DFT results

DFT-PBE run on Ga2InScO6 (Cm, monoclinic), +2% biaxial strain in the (001) plane finished: atomic volume = 12.8 Å^3/atom
DFT-PBE run on AlGaN2 (P3m1, trigonal), -1.5% biaxial strain in the (0001) plane finished: atomic volume = 10.9 Å^3/atom
PET-OMAD-S (machine-learned potential) run on AlGa3N4 (P3m1, trigonal), +0.8% uniaxial strain along [0001] finished: atomic volume = 11.2 Å^3/atom
DFT-PBE run on GaInAg2Te4 (Ama2, orthorhombic) finished: atomic volume = 33.6 Å^3/atom